We ran r2SCAN0+SOC on HP-Bi2O3 [P31c] and found that its calculated smallest direct gap is 3.704 eV. When Bi2O3 (β, tetragonal, P-421c) is measured, the band gap is 2.58 eV.
When Hg4Pb2Se3S3 [P1, #1] is calculated with hybrid DFT (HSE06), the calculated smallest direct gap is 2.041 eV.
When VF2Cl2 [P2/c, #13] (at 3 GPa) is calculated with r2SCAN+D3(BJ) (remark: without LO-TO splitting), the top optical phonon is 585 cm⁻¹.
We ran PET-OMAD-S (machine-learned potential) on Cu6Si2N [Fm-3m] and found that its bulk modulus is 150 GPa.